Task: estimate the HISS result for MgY₅Mn₃Ni₃ [Imm2] (on the lattice of MgSc5Mn3Ni3).
Answer: theoretical band gap E_g 0.00 eV

Q: What does MGGAC give for BaPdSn2 [Pnma]?
A: The theoretical band gap E_g is 0.00 eV.

Q: What does GGA-PBEsol give for TlCu2BiCl6 [R-3]?
A: The theoretical band gap E_g is 1.96 eV.

Task: estimate the DFT-LDA result for As2S2Te [I4/mmm] (on the lattice of Sb2S2Te).
Answer: theoretical band gap E_g 0.00 eV

Task: estimate the DFT-LDA result for BaPbHf2O6 [Pmm2].
Answer: theoretical band gap E_g 3.47 eV

Q: What does HSEsol give for SrRuO₃ [P6₃mc] (at 15 GPa)?
A: The theoretical band gap E_g is 0.00 eV.
In the lab, SrRuO3 (Pnma) at ambient pressure shows a band gap of 0 eV (a metal, no gap).

Q: What does HISS give for CaH₂S₂ [P-3m1]?
A: The theoretical band gap E_g is 5.07 eV.

Task: estimate the optB88-vdW result for Ca2ZnNSb [P21/m].
Answer: theoretical band gap E_g 0.30 eV

Q: What does r²SCAN give for Dy₃Ag₃Si₂Ge [P-62m]?
A: The theoretical band gap E_g is 0.00 eV.

Q: What does HSE06+D3 give for HfPt₂S₂Se₄ [P3m1] (at 1.5 GPa)?
A: The theoretical band gap E_g is 0.38 eV.

Q: What does HSE give for GeSiC [I-4m2] (+3% biaxial strain in the (001) plane)?
A: The theoretical band gap E_g is 0.44 eV.

Task: estimate the WC result for FeSi [F-43m].
Answer: theoretical band gap E_g 0.00 eV
Experiment gives FeSi (B20 (ε), P213) a band gap of 0.05 eV.